First-principles data

the reaction Al(N(CH3)2)2(dmap)* → Al(N(CH3)2)2* + dmap* on Al-terminated Ni2Al3(10-11), dmap: 1-dimethylamino-2-propoxide by RPBE//rev-vdW-DF2 (remark: the barrier may be too low, as DFT didn't follow the whole path) -> activation barrier from the adsorbed reactant 0.43 eV, energy of the transition state relative to the gas-phase reactant -0.66 eV
the reaction Ir(acac)(CO)2* → Ir(CH3C(O)CC(CH3)O)(CO)2* + H* on Ir(211) precovered with 7.7 NH per nm², 1.82 nm² cell, acac: acetylacetonate by optB88-vdW//rev-vdW-DF2 (remark: the same calculation in rev-vdW-DF2 missed its lab check on clean surfaces' barriers; it may split as it lands; the barrier may be far too high, as the path may not begin at the reactant's lowest pose) -> activation barrier from the adsorbed reactant 0.76 eV
Al(CH<sub>3</sub>)<sub>2</sub>F* → Al(CH<sub>3</sub>)F* + CH<sub>3</sub>* on Al/Ru-terminated RuAl(110) by r2SCAN+rVV10//rev-vdW-DF2 (remark: the same calculation in rev-vdW-DF2 missed its lab check; the slab's lower magnetic state isn't used) -> activation barrier from the adsorbed reactant 0.02 eV, energy of the transition state relative to the gas-phase reactant -2.06 eV
the reaction MoOF4* → MoOF3* + F* on Mo(110) precovered with 10.7 F per nm², 1.12 nm² cell by r2SCAN+rVV10//rev-vdW-DF2 (remark: the same calculation in rev-vdW-DF2 missed its lab check on clean surfaces' barriers; the layer rearranges into a higher form than its reference, and a lower one may exist; an adsorbed state may be short-lived; the layer has a lower arrangement that the search missed) -> activation barrier from the adsorbed reactant 0.11 eV
reaction Hf(CH3O)(MeCp)2(NH)* → Hf(MeCp)2(NH)* + CH3O* on Hf/N-terminated HfN(100) by r2SCAN+rVV10//rev-vdW-DF2 (remark: the same calculation in rev-vdW-DF2 missed its lab check; the barrier may be too low, as DFT didn't follow the whole path) -> activation barrier from the adsorbed reactant 1.31 eV
reaction Sc(MeCp)3* → Sc(cyclo[C(CH2)CHCHCHCH])(MeCp)2* + H* on Al/Sc-terminated Al3Sc(111) precovered with 6.9 CH3 per nm², A = 2.03 nm² by r2SCAN+rVV10//rev-vdW-DF2 (remark: the same calculation in rev-vdW-DF2 missed its lab check on clean surfaces' barriers; the surface itself rearranges; the layer rearranges into a higher form than its reference, and a lower one may exist) -> activation barrier from the adsorbed reactant 1.47 eV, energy of the transition state relative to the gas-phase reactant 0.84 eV
reaction NiCp(NO)* → Ni(Cp)* + NO* on Ni-terminated δ-Ni2Si(100) (axes b < a < c) precovered with 5.7 CH3 per nm², A = 1.05 nm² by r2SCAN+rVV10//rev-vdW-DF2 (remark: the same calculation in rev-vdW-DF2 missed its lab check on clean surfaces' barriers; the layer rearranges into a higher form than its reference, and a lower one may exist; DFT didn't follow the whole path) -> activation barrier from the adsorbed reactant 0.82 eV, energy of the transition state relative to the gas-phase reactant -0.95 eV
reaction chd* → cyclo[CH2CHCHCHCHCH]* + H* on Rh(111) precovered with 2.5 Me-amd per nm², 1.57 nm² cell, Me-amd: N,N'-dimethylacetamidinate, chd: 1,3-cyclohexadiene by r2SCAN+rVV10//rev-vdW-DF2 (remark: the same calculation in rev-vdW-DF2 missed its lab check on clean surfaces' barriers; the slab's lower magnetic state isn't used) -> activation barrier from the adsorbed reactant 0.29 eV
Cl loss from WO<sub>2</sub>Cl<sub>2</sub>* to give WO<sub>2</sub>Cl* and Cl* on the Si-terminated (112) facet of tetragonal-phase WSi<sub>2</sub> already carrying 5.6 I adatoms per nm², A = 1.24 nm² by RPBE//rev-vdW-DF2 (remark: the surface itself rearranges; the layer rearranges into a lower form than its reference; an adsorbed state may be short-lived; the saddle has no imaginary mode on a rigid slab; counts from the reactant's rearranged layer; the top may be too high, as its layer is in a higher form than the reactant's; may include a further rebuilding of the surface; the reactant is unbound in this method, so this means little) -> activation barrier from the adsorbed reactant 0.53 eV
bond cleavage in adsorbed Si<sub>3</sub>H<sub>8</sub> yielding SiH<sub>3</sub>SiHSiH<sub>3</sub>* + H* on the Mo/Si termination of tetragonal MoSi<sub>2</sub>(110) by optB88-vdW//rev-vdW-DF2 (remark: the same calculation in rev-vdW-DF2 missed its lab check; an adsorbate has partly split; it probably has a faster way to split) -> activation barrier from the adsorbed reactant 0.26 eV
reaction (MeCp)* → cyclo[C(CH2)CHCHCHCH]* + H* on Al-terminated D023-ZrAl3(110) by r2SCAN+rVV10//rev-vdW-DF2 (remark: the same calculation in rev-vdW-DF2 missed its lab check) -> activation barrier from the adsorbed reactant 1.39 eV
dissociation of adsorbed CF into C and F adatoms on Ru(0001) with 5.9 preadsorbed I atoms per nm², A = 1.02 nm² by r2SCAN+rVV10//rev-vdW-DF2 (remark: the same calculation in rev-vdW-DF2 missed its lab check on clean surfaces' barriers) -> activation barrier from the adsorbed reactant 1.11 eV, reverse activation barrier from the separately adsorbed products 1.38 eV, energy of the transition state less that on the clean surface, both relative to the gas 0.63 eV
the reaction Ta(N(CH3)2)4(NH3)* → Ta(N(CH3)2)4(NH2)* + H* on N-terminated ε-TaN(10-11) by RPBE//rev-vdW-DF2 -> activation barrier from the adsorbed reactant 0.42 eV
reaction SiHCl3* → SiHCl2* + Cl* on Si-terminated PtSi(011) (axes b < a < c) precovered with 6.3 Cl per nm², A = 1.58 nm² by RPBE//rev-vdW-DF2 (remark: the barrier may be too high, as the path starts above the reactants' lowest state; the surface itself rearranges; the reactant is unbound in this method, so this means little) -> activation barrier from the adsorbed reactant 3.36 eV
decomposition of surface-bound SiH<sub>2</sub>F<sub>2</sub> to surface-bound SiH<sub>2</sub>F and F on Si-terminated ZrSi<sub>2</sub>(021) (c < a < b) by RPBE//rev-vdW-DF2 (remark: DFT didn't follow the whole path; the reactant is unbound in this method, so this means little) -> activation barrier from the adsorbed reactant 0.62 eV
cleavage of CH<sub>2</sub>* into CH* and H* on the Al/Cu-terminated (101) surface of θ-phase CuAl<sub>2</sub> by optB88-vdW//rev-vdW-DF2 (remark: the same calculation in rev-vdW-DF2 missed its lab check) -> activation barrier from the adsorbed reactant 1.19 eV
SiH<sub>2</sub>Cl<sub>2</sub>* dissociation into SiH<sub>2</sub>Cl* and Cl* on Si-terminated CoSi<sub>2</sub>(111) with 5.4 preadsorbed Co atoms per nm², A = 1.12 nm² by RPBE//rev-vdW-DF2 (remark: an adsorbed state may be short-lived; it may split as it lands; the barrier may be far too high, as the path may not begin at the reactant's lowest pose; the program warned about an electronic state) -> activation barrier from the adsorbed reactant 1.77 eV
the reaction SiH3CH2CHCH2* → SiH2CH2CHCH2* + H* on Ni/Si-terminated NiSi(010) (axes b < a < c) by optB88-vdW//rev-vdW-DF2 (remark: the same calculation in rev-vdW-DF2 missed its lab check) -> activation barrier from the adsorbed reactant 0.13 eV, energy of the transition state relative to the gas-phase reactant -2.38 eV
Si<sub>3</sub>H<sub>8</sub>(ad) → SiH<sub>3</sub>SiHSiH<sub>3</sub>(ad) + H(ad) on RuSi(110) (CsCl prototype, Ru/Si-terminated) with CO precoverage 6.2 nm⁻², A = 0.97 nm² by optB88-vdW//rev-vdW-DF2 (remark: the same calculation in rev-vdW-DF2 missed its lab check on clean surfaces' barriers; it may split as it lands; the barrier may be too high, as the path starts above the reactants' lowest state) -> activation barrier from the adsorbed reactant 0.82 eV
the reaction Al(CH3CH(CH2)CH3)3* → Al(CH3CH(CH2)CH3)2* + CH3CH(CH2)CH3* on Al/Ni-terminated NiAl(110) precovered with 1.8 dmap per nm², 1.64 nm² cell, dmap: 1-dimethylamino-2-propoxide by rev-vdW-DF2 (remark: this method missed its lab check on clean surfaces' barriers; the layer rearranges into a higher form than its reference, and a lower one may exist; the search may have missed a lower arrangement of the layer) -> activation barrier from the adsorbed reactant 0.62 eV
reaction Al(iPr-amd)Cl2* → AlCl2* + iPr-amd* on Al/Cu-terminated η2-CuAl(001) (axes b < c < a), iPr-amd: N,N'-diisopropylacetamidinate by rev-vdW-DF2 (remark: this method missed its lab check) -> activation barrier from the adsorbed reactant 0.23 eV, energy of the transition state relative to the gas-phase reactant -1.46 eV
the reaction SiHBr* → SiH* + Br* on Si-terminated HfSi(210) (axes b < c < a) by optB88-vdW//rev-vdW-DF2 (remark: the same calculation in rev-vdW-DF2 missed its lab check) -> activation barrier from the adsorbed reactant 0.01 eV
reaction WH2Cp2* → WH2(cyclo[CCHCHCHCH])(Cp)* + H* on W(110) by optB88-vdW//rev-vdW-DF2 (remark: the same calculation in rev-vdW-DF2 missed its lab check; an adsorbate's ring lies on the surface, and has nearly left its metal; it probably has a faster way to split) -> activation barrier from the adsorbed reactant 0.79 eV